First-principles data

crystal & space group & case & method & remark & result & experimental value \\
\hline
RhGe & Pm-3m & - & GGA-PBE & - & unit cell dimension a 3.083 Å; theoretical density 9.949 g cm⁻³; mean NN distance 2.670 Å; shortest center-to-vertex distance in the Rh coordination polyhedron 2.670 Å; longest Rh–neighbour distance in the first coordination sphere 2.670 Å & RhGe (Pnma): density 9.7 g/cm³ (experimental, not X-ray) \\
ZnSe & I-4m2 & lattice fixed to that of MnSe & GGA-PBE & - & mean NN distance 2.514 Å; mean distance d_avg of the 4 nearest atoms from the Zn site 2.514 Å & - \\
In3AsSb2 & Imm2 & - & GGA-PBE & - & mean atomic volume 33.7 Å^3/atom & - \\
Ga2In2SeTe3 & Fmm2 & (001) in-plane biaxial strain of +2.4% & GGA-PBE & without LO-TO splitting & highest optical phonon frequency at Γ 229 cm^-1 & - \\
Ge3Si5C4 & Pm & (100) in-plane biaxial strain of -1.6% & r²SCAN & - & calculated bandgap 0.00 eV & - \\
Mo2SeS3 & - & atomically thin sheet, under an in-plane biaxial strain of +1.6% & GFN1-xTB (tight binding) & - & calculated Eg (direct) 1.223 eV & - \\
Sn2CGe & Pm & 6 GPa & GGA-PBEsol & - & unit cell dimension a 6.080 Å; b-axis length 2.759 Å; cell parameter along the c axis 8.603 Å; theoretical density 7.514 g cm⁻³; mean NN distance 2.184 Å; shortest center-to-vertex distance in the Ge coordination polyhedron 2.056 Å & - \\
CaSO4 & P6222 & - & LDA & - & E_form -2.64 eV per atom & formation enthalpy -340.64 kcal/mol (α, soluble) \\
wurtzite GaAs & P63mc & -2.4% biaxial strain in the (0001) plane & GGA-PBE & - & E(ε) − E(0) 13.53 meV/atom; mean in-plane stress σ∥ (positive = tensile) -3.982 GPa & - \\
Al6Cu3IrRu4 & Amm2 & shear strain of +1.5% between the [001] and [010] directions & PET-MAD-S 1.6 (machine-learned potential) & - & E(ε) − E(0) 0.479 meV/atom; τ 0.823 GPa & - \\
Sr2FeO3Cl & P4/nmm & +3% uniaxial strain along [110], other dimensions held & GGA-PBEsol & - & mean NN distance 2.251 Å; shortest center-to-vertex distance in the Fe coordination polyhedron 1.894 Å; longest Fe–neighbour distance in the first coordination sphere 1.991 Å & - \\
PtRh & R-3m & (10-10) in-plane biaxial strain of -4.5% & GGA-PBEsol & - & DOS within ~0.2 eV of EF 1.454 states/eV per atom; Fermi-surface average of vF 4.587 10⁵ m/s; E(ε) − E(0) 90.25 meV/atom; mean in-plane stress σ∥ (positive = tensile) -23.19 GPa & - \\
SiGe9 & Imm2 & (100) in-plane biaxial strain of -0.5% & SevenNet-l3i5 (machine-learned potential) & - & E(ε) − E(0) 0.419 meV/atom; mean in-plane stress σ∥ (positive = tensile) -0.572 GPa & - \\
Fe2CoO4 & Fd-3m & (001) in-plane biaxial strain of -3% & rigid-ion Morse (force field) & - & mean atomic volume 10.0 Å^3/atom & - \\
Al3Co3Ti2 & P-4m2 & (001) in-plane biaxial strain of -0.75% & GGA-PBE & - & lattice strain Δd/d0 of the (001) planes 0.816 % & - \\
Mn2OS & R-3m & spins ferromagnetic & LDA & - & net magnetic moment μ 2.02 Bohr magnetons per atom & - \\